Crystal, Symmetry, Theory, Remark, Result
Mg3Ir4Ge4, Immm, r²SCAN, -, (ρλ)_max (worst transport axis) 24.1 ×10⁻¹⁶ Ω m²
CrNpOS2, C2/m, r²SCAN, -, average Cr Bader charge 1.46 e; average Np Bader charge 2.04 e; average O Bader charge -1.31 e; average S Bader charge -1.10 e
C14H14AgN5O3, P2/c, r2SCAN+rVV10, -, effective mass of holes at 3° to the a-axis 2.8 m_e
PdAu3Al, C2/m, r²SCAN, -, (ρλ)_max (worst transport axis) 16.5 ×10⁻¹⁶ Ω m²
MgIrPdZn, Pmmm, r²SCAN, -, ΔHf -0.5 eV per atom
BaOs2Si2, Fddd, r²SCAN, -, ΔHf -0.5 eV per atom
La3CoPd, P21/c, r²SCAN, -, electric field gradient Vzz at Co 7.41 ×10²¹ V/m²; electric field gradient asymmetry η at the cobalt nucleus 0.93; magnitude of the Co quadrupole coupling constant 75.3 MHz; highest-frequency Co NQR line 14.6 MHz; electric field gradient Vzz at Pd -10.5 ×10²¹ V/m²; electric field gradient asymmetry η at the palladium nucleus 0.94
CaCu4Ag8, I4/mmm, r²SCAN, -, Drude plasma energy ħΩ_p 6.70 eV; Fermi velocity vF (rms) 9.72 ×10⁵ m/s; product of resistivity and mean free path 11.0 ×10⁻¹⁶ Ω m²; min. plasma freq. 6.40 eV; maximum plasma frequency 6.84 eV; ρλ product along the best axis 10.9 ×10⁻¹⁶ Ω m²
Er3Pd20P6, Fm-3m, r²SCAN, -, mean Bader atomic volume of erbium 14.7 Å³; mean Bader atomic volume of palladium 16.5 Å³; mean Bader atomic volume of phosphorus 12.3 Å³
Mn6CoRu, Cmmm, r²SCAN, -, occupation n_3d per Mn atom 5.6; DOS-weighted average of E − EF over occupied Mn 3d states -3.31 eV; occupation n_3d per Co atom 7.9; DOS-weighted average of E − EF over occupied Co 3d states -2.24 eV; occupation n_4d per Ru atom 7.6; DOS-weighted average of E − EF over occupied Ru 4d states -2.50 eV
Ti7TaC8, Fm-3m, r²SCAN, -, Drude plasma energy ħΩ_p 4.50 eV; Fermi velocity vF (rms) 6.97 ×10⁵ m/s; product of resistivity and mean free path 17.2 ×10⁻¹⁶ Ω m²
Ba2Ni2Ag, Immm, r²SCAN, "metallic, and in good metals electrons carry most of the heat", bulk/shear modulus ratio 2.15; longitudinal speed of sound 2.59 km s⁻¹; speed of sound (transverse waves) 1.39 km s⁻¹; mean sound speed 1.55 km s⁻¹; ΘD 158 K; minimum lattice thermal conductivity 0.35 W m-1 K-1
BaCaBi3, Pnna, r2SCAN+rVV10, -, ΔHf -0.9 eV per atom
Bi2CuPdO6, P21/c, r2SCAN+U, -, absolute local spin moment on Cu including SOC 0.63 Bohr magnetons
InAl2N3, Cc, r²SCAN, -, occupation n_2p per N atom 4.4; DOS-weighted average of E − E_VBM over occupied N 2p states -2.23 eV
Rb2UI2Cl4, I4/mmm, r2SCAN+U, -, electric field gradient Vzz at Rb 1.60 ×10²¹ V/m²; electric field gradient asymmetry η at the rubidium nucleus 0.00; magnitude of the Rb quadrupole coupling constant 5.17 MHz; highest-frequency Rb NQR line 2.59 MHz; electric field gradient Vzz at I 8.79 ×10²¹ V/m²; electric field gradient asymmetry η at the iodine nucleus 0.00